DFT results

Crystal, Space group, Theory, Result
In2CrF4, No. 10, r2SCAN+U+rVV10, average Bader charge of In 0.78 e; average Bader charge of Cr 1.65 e; average Bader charge of F -0.80 e
Cs3NpO4(OH)2·3H2O, No. 15, DFT-r2SCAN, average Bader charge of Cs 0.90 e; average Bader charge of Np 2.91 e; average Bader charge of O -1.16 e; average Bader charge of H 0.61 e
ZrMnNiAl5, No. 107, DFT-r2SCAN, average Bader charge of Zr 0.83 e; average Bader charge of Mn -1.14 e; average Bader charge of Ni -2.02 e; average Bader charge of Al 0.47 e
TiAuIn, P63/mmc, DFT-r2SCAN, average Bader charge of Ti 1.20 e; average Bader charge of Au -1.41 e; average Bader charge of In 0.21 e
PtI3Br, No. 9, r2SCAN+rVV10, average Bader charge of Pt 0.18 e; average Bader charge of I 0.05 e; average Bader charge of Br -0.33 e
CaMg6, Pnma, DFT-r2SCAN, average Bader charge of Ca 1.30 e
SrAgZn, No. 187, DFT-r2SCAN, average Bader charge of Sr 1.37 e; average Bader charge of Ag -0.94 e; average Bader charge of Zn -0.44 e
CoIr2Zn, R3m, DFT-r2SCAN, average Bader charge of Co 0.47 e; average Bader charge of Ir -0.47 e; average Bader charge of Zn 0.46 e
NbCuAuZn, P4mm, DFT-r2SCAN, average Bader charge of Nb 0.90 e; average Bader charge of Cu -0.48 e; average Bader charge of Au -0.74 e; average Bader charge of Zn 0.32 e
Hf2V4Cu3C3, No. 15, DFT-r2SCAN, average Bader charge of Hf 1.72 e; average Bader charge of V 1.20 e; average Bader charge of Cu -0.85 e; average Bader charge of C -1.89 e
Ti3Zn, No. 59, DFT-r2SCAN, average Bader charge of Ti 0.49 e; average Bader charge of Zn -1.46 e
PdHfTe2, No. 14, r2SCAN+rVV10, average Bader charge of Pd -0.63 e; average Bader charge of Hf 1.77 e; average Bader charge of Te -0.57 e
Y3Ir2Cu2Si4, Immm, DFT-r2SCAN, average Bader charge of Y 1.75 e; average Bader charge of Ir -1.61 e; average Bader charge of Cu -0.87 e; average Bader charge of Si -0.07 e
La3RhIr2Sn3, No. 189, DFT-r2SCAN, average Bader charge of La 1.46 e; average Bader charge of Rh -1.08 e; average Bader charge of Ir -1.58 e; average Bader charge of Sn -0.04 e
Ce5Ga2Ge, No. 140, DFT-r2SCAN, average Bader charge of Ce 0.92 e; average Bader charge of Ga -1.42 e; average Bader charge of Ge -1.74 e
Fe2CrGa, F-43m, DFT-r2SCAN, average Bader charge of Fe -0.09 e; average Bader charge of Cr 0.51 e; average Bader charge of Ga -0.33 e
BaSr14Mg, No. 38, DFT-r2SCAN, average Bader charge of Ba 0.51 e; average Bader charge of Sr 0.09 e; average Bader charge of Mg -1.77 e
La2Pd2Bi, No. 127, r2SCAN+rVV10, average Bader charge of La 1.46 e; average Bader charge of Pd -1.06 e; average Bader charge of Bi -0.81 e
CrTaSe5, P21/m, r2SCAN+rVV10, average Bader charge of Cr 1.24 e; average Bader charge of Ta 1.81 e; average Bader charge of Se -0.61 e
SrPt2Sn2, No. 11, DFT-r2SCAN, average Bader charge of Sr 1.45 e; average Bader charge of Pt -1.26 e; average Bader charge of Sn 0.53 e
ordered Sc2Te0.5Se0.5, No. 11, DFT-r2SCAN, average Bader charge of Sc 0.90 e; average Bader charge of Te -1.79 e; average Bader charge of Se -1.80 e
NiMoO(PO4)2, No. 62, r2SCAN+U, average Bader charge of Ni 1.44 e; average Bader charge of Mo 2.96 e; average Bader charge of P 3.88 e; average Bader charge of O -1.35 e
ScPdZnIn, No. 216, DFT-r2SCAN, average Bader charge of Sc 1.52 e; average Bader charge of Pd -1.20 e; average Bader charge of Zn -0.36 e; average Bader charge of In 0.04 e
CuScSnS3, No. 11, DFT-r2SCAN, average Bader charge of Cu 0.44 e; average Bader charge of Sc 1.85 e; average Bader charge of Sn 1.13 e; average Bader charge of S -1.14 e